compound  space group  method  result
BaPdAl$_{3}$  I4mm  r2SCAN  E$_{f}$ -0.49 eV/atom
YZrIn$_{2}$  P4/mmm  r2SCAN  magnetization M 0.00 μB per atom
ZrFe$_{6}$Ge$_{6}$  P6/mmm  r2SCAN  4d-projected local density of states at the Fermi level per eV per zirconium atom 0.57; 3d-projected local density of states at the Fermi level per eV per iron atom 0.21; 4s-projected local density of states at the Fermi level per eV per germanium atom 0.012; 4p-projected local density of states at the Fermi level per eV per germanium atom 0.077
Ta6Ni16Ge7  Fm-3m  r2SCAN  number of 4p electrons per germanium atom in filled states 3.3; Ge 4p-band center vs. E$_{F}$ (occupied states) -4.91 eV